First-principles data

ωB97M-V//ωB97X-D3(BJ) gives the gas-phase dissociation RhMe2⁻ → RhMe⁻ + CH3 (remark: not checked against measurements) a ΔE_diss(0 K) of 2.35 eV. ωB97M-V//ωB97X-D3(BJ) predicts that gaseous VS (name: vanadium monosulfide) (remark: a ground state's spin is unsure; spin-contaminated) has an anion relaxation energy (E_relaxed − E_neutral geometry) of -0.05 eV. HSE06 on r2SCAN geometries gives an O atom (bonded to 3 In; 3.09 Å from the defect) at an O vacancy holding one H (charge +1; as H on metal; the missing O was bonded to 1 In, 1 Ga and 2 Zn; nearest metals Zn at 1.9 Å, Zn at 1.9 Å, In at 2.3 Å, Ga at 2.9 Å and Ga at 3.6 Å) in a-In–Ga–Zn–O with cation ratio In:Ga:Zn = 1:1:2 (remark: such values missed their lab check; a learned potential made the glass) an oxygen-17 quadrupolar coupling C_Q of 3.18 MHz. harmonic transition-state theory on r2SCAN+rVV10//rev-vdW-DF2 gives the carbon-depositing step CH3C(C)(CH2)NH2* → CH3C(CH2)NH2* + C* on the (0001) face of cobalt (remark: the same calculation in rev-vdW-DF2 missed its lab check on barriers) a base-10 logarithm of the forward reaction rate constant in s⁻¹ at 200 °C of 5.2, a base-10 logarithm of the forward reaction rate constant in s⁻¹ at 300 °C of 6.5, a base-10 logarithm of the forward reaction rate constant in s⁻¹ at 400 °C of 7.4 and a log10(k_rev/s⁻¹) at 300 °C, per site at unit coverages of 8.0. HSE06 ΔSCF on r2SCAN geometries predicts that a Zn atom (neighbours O at 1.92, 1.99, 2.00 and 2.01 Å; nearest metal Zn at 2.91 Å) in a-In–Ga–Zn–O with cation ratio In:Ga:Zn = 2:2:1 (quenched structure 7, no defects) (remark: not checked against measurements; a learned potential made the glass) has a Zn 2p chemical shift in binding energy, referenced to the average of all Zn sites in the defect-free film of -0.43 eV. rev-vdW-DF2//r2SCAN+rVV10 gives the reaction Mo(NMe2)4 → C8H23MoN4* + H* (by C-H scission; Mo(NMe2)4 = tetrakis(dimethylamido)molybdenum) at a full inhibitor layer of (dimethylamino)trimethylsilane (bound by SiMe3(NMe2) → SiC5H14N* + ½ H2; 2.0 per nm²) on Mo (110), bare (1.54 nm² periodic slab model) (remark: not checked against measurements) an energy of the transition state with respect to the separated reactants of 0.83 eV, an Ea from the adsorbed state of 1.37 eV, an inhibitor-induced shift in transition-state energy (inhibited minus uninhibited surface, each at its best site) of 4.37 eV and a reaction energy from the separated reactants to the adsorbed products of 0.49 eV. r2SCAN-D4/SMD//B3LYP-D4 predicts that the aqueous reaction S(O)2(OH)(OOH) + SiH(SiH3)3 → H2SO4 + Si(OH)(SiH3)3 (undissociated molecules at 1 mol/L in pure water, no explicit solvent) (remark: checked against only a few measurements) has a ΔG at 25 °C of -402.3 kJ/mol. ωB97X-D3(BJ) predicts that gaseous SnCl2(OH)2⁺ (doublet, cation of: dichlorodihydroxotin) has a center-to-ligand Sn-Cl separation of 2.222 Å, a center-to-ligand Sn-O separation of 2.010 Å, an angle Cl-Sn-Cl of 124 deg, a minimum Cl-Sn-O angle of 110 deg, a largest angle subtended at Sn by Cl and O of 116 deg and an angle O-Sn-O of 68 deg. scalar-relativistic Hartree-Fock predicts that an isolated pair of neutral Ca and Mn atoms (lowest electronic state found, relative to the separate atoms) (remark: not checked against measurements) has an interatomic potential at 1.1 Å of 52.34 eV, an interatomic potential at 1.2 Å of 36.73 eV, an interatomic potential at 1.3 Å of 26.35 eV, an interatomic potential at 1.4 Å of 19.56 eV, an interatomic potential at 1.5 Å of 15.06 eV and an interatomic potential at 1.6 Å of 11.94 eV. a collision-limit estimate on ωB97M(2)//PBE0-D3(BJ) gives the gas-phase reaction InMe2Ph → InMe2 + Ph (remark: not checked against measurements) an upper bound on log10(k∞/s⁻¹) at 200 °C of -16.0, an upper bound on log10(k∞/s⁻¹) at 300 °C of -9.8 and an upper bound on log10(k∞/s⁻¹) at 400 °C of -5.5. r2SCAN-D4/SMD//B3LYP-D4 gives the reaction of the OH⁻ anion with Si(NH2)3–NHSi(CH3)3 (model compound for SiCN) that cleaves the Si–N linkage in water (3 extra explicit H2O, [etchant] = 1 M, associative pathway) (remark: this method missed its lab check; ωB97M-V's Si-N barriers are far below those from measured etch rates) an effective activation Gibbs energy at 25 °C (maximum rise above the lowest preceding minimum, reactants included) of 69.5 kJ/mol and a log10 of the Eyring rate constant per bond (s⁻¹) at 25 °C and 1 M etchant of 0.6. harmonic transition-state theory on RPBE//rev-vdW-DF2 predicts that the reaction H2* + O* → OH* + H* on Ru(0001) precovered with 11.8 O per nm² (1.02 nm² cell) (remark: a stray imaginary mode, so a lower structure may lie near) has a log10 of the forward rate coefficient in s⁻¹ per surface site at 200 °C, for unit coverages of the reactants of -2.4, a log10 of the forward rate coefficient in s⁻¹ per surface site at 300 °C, for unit coverages of the reactants of -0.3 and a log10 of the forward rate coefficient in s⁻¹ per surface site at 400 °C, for unit coverages of the reactants of 1.1. ωB97X-D3(BJ) predicts that gaseous MoCl5(NHMe)⁺ (doublet, cation of: pentachloro(methylamido)molybdenum) (remark: the ion is at best metastable) has a zero-point energy of 1.655 eV. LDA on r2SCAN geometries predicts that the intrinsic I2 fault on the (0001) plane in InAs (space group P6_3mc) has a fault energy per unit area of -35.7 mJ/m². r2SCAN + defect scattering theory gives Mg substituting for Nb (Mg_Nb) in Al3Nb (space group I4/mmm) (D0₂₂ phase) (remark: not checked against measurements; only the initial slope, as a whole at.% may add far less; may not be converged with the cell's size) a Tr(Δρ0)/(3c) (c → 0) of 145 μΩ cm per at.%, an a-axis residual resistivity per atomic percent in the dilute limit of 166 μΩ cm per at.% and a c-axis residual resistivity per atomic percent in the dilute limit of 104 μΩ cm per at.%. PBE0-D3(BJ)//ωB97X-D3(BJ) predicts that the gas-phase ion-pair formation e⁻ + ZnMe(iBu) → Zn(iBu)⁺ + CH3⁻ + e⁻ (remark: not checked against measurements) has a thermodynamic threshold energy at 0 K of 9.79 eV.